Computed values

Compound & Space group & Case & Method & Remark & ¹⁷⁷Hf Fermi contact hyperfine interaction [MHz] & Dipolar ¹⁷⁷Hf hyperfine coupling constant T (A∥ = a$_{iso}$ + 2T) [MHz] \\
\hline
monoclinic HfO2 & P21/c & Na on Hf's site, charge -2, spin 1/2, about C1 symmetry, nucleus: Hf with 7 O at 2.04 to 2.26 Å, 4.01 Å from the atom with the most spin & PBEsol on HSE06 geometries & this charge is never the stable one; the isotropic part lacks core polarization & 7.09 & 3.99 \\
HfZrO4 & Pc & vacancy of Hf, polar orthorhombic phase, Hf and Zr in alternate (001) planes, charge -3, spin 1/2, about C1 symmetry, nucleus: Hf with 7 O at 2.02 to 2.24 Å, 2.11 Å from the atom with the most spin & DD-PBE0 on HSE06 geometries & this charge is never the stable one; the isotropic part lacks core polarization & -20.4 & 1.08 \\